Computed values

Calculations on O-vacancy defect near the interface of an amorphous Al2O3 film on amorphous InGaZn4O7 (5.2 Å into the amorphous Al2O3 from interface 1, at a site bonded to 3 Al) with DFT (r2SCAN) (remark: one site in one model; one charge is only metastable; a nearby site is lower; a lower state of another sort isn't counted; includes a wider rearrangement of the stack; not converged with the cell's size; a lower structure may be missing; the same calculation in HSE06 missed its lab check) yield an ε(+2/0) − E_VBM, a-InGaZn4O7 of 3.00 eV.